First-principles data

Calculations on Co4In3Ge (space group P4/mmm) (at 10 GPa) with DFT (PBEsol) (remark: doubtful) yield a near-Fermi-level density of states (DOS, window half-width ≈ 0.2 eV) of 0.591 states/eV per atom and a highest spin magnetic moment among all atomic sites of 0.343 Bohr magnetons.

With r2SCAN meta-GGA, we obtain for CrRh4 (space group I4/m) (-2% biaxial strain in the (001) plane) a near-Fermi-level density of states (DOS, window half-width ≈ 0.2 eV) of 0.919 states/eV per atom, a near-E<sub>F</sub> spin polarization of 27.63 %, a highest spin magnetic moment among all atomic sites of 2.830 Bohr magnetons, a strain energy E<sub>s</sub> of 14.09 meV per atom and a mean biaxial stress (tension positive) of -8.298 GPa.

With DFT (PBEsol), we obtain for tetragonal Cu<sub>8</sub>Mg (space group I4/mmm) (fixed MgZn<sub>8</sub> cell) a near-Fermi-level density of states (DOS, window half-width ≈ 0.2 eV) of 0.348 states/eV per atom.

Calculations on Zr2Ti2Hg (space group Cmmm) with LDA (VWN) yield a near-Fermi-level density of states (DOS, window half-width ≈ 0.2 eV) of 1.239 states/eV per atom.

With HSE06 hybrid DFT, we obtain for hexagonal CW (space group P6<sub>3</sub>/mmc) a near-Fermi-level density of states (DOS, window half-width ≈ 0.2 eV) of 0.216 states/eV per atom and an avg. Fermi velocity v<sub>F</sub> of 5.390 10⁵ m/s.

With AM05, we obtain for SrPdPb3 (space group I4mm) (remark: doubtful) a near-Fermi-level density of states (DOS, window half-width ≈ 0.2 eV) of 0.372 states/eV per atom.

With AM05, we obtain for monoclinic GeHf<sub>2</sub>Pt (space group P2<sub>1</sub>/m) (fixed Hf<sub>2</sub>CoGe cell) a near-Fermi-level density of states (DOS, window half-width ≈ 0.2 eV) of 0.594 states/eV per atom.

With OFR2, we obtain for trigonal Se<sub>5</sub>Sn<sub>2</sub>TeZr (space group P3m1) a near-Fermi-level density of states (DOS, window half-width ≈ 0.2 eV) of 0.150 states/eV per atom.

With DFT-LDA, we obtain for tetragonal O<sub>2</sub>Ru (space group P4<sub>2</sub>/mnm) a near-Fermi-level density of states (DOS, window half-width ≈ 0.2 eV) of 0.618 states/eV per atom.

With optB86b-vdW+SOC, we obtain for tetragonal Al<sub>2</sub>CuNi (space group P4/mmm) a near-Fermi-level density of states (DOS, window half-width ≈ 0.2 eV) of 0.215 states/eV per atom.

With r2SCAN+rVV10, we obtain for orthorhombic NiPtZn<sub>7</sub> (space group Fmm2) (fixed PtZn<sub>7</sub>Ag cell) a near-Fermi-level density of states (DOS, window half-width ≈ 0.2 eV) of 0.315 states/eV per atom.

Calculations on MnRh2In (space group P4/mmm) (+2% biaxial strain in the (001) plane, other dimensions held) with DFT (PBEsol) yield a near-Fermi-level density of states (DOS, window half-width ≈ 0.2 eV) of 0.717 states/eV per atom, an avg. Fermi velocity v<sub>F</sub> of 2.298 10⁵ m/s, a near-E<sub>F</sub> spin polarization of 69.64 %, a highest spin magnetic moment among all atomic sites of 3.655 Bohr magnetons, a strain energy E<sub>s</sub> of 14.37 meV per atom and a mean biaxial stress (tension positive) of 7.264 GPa.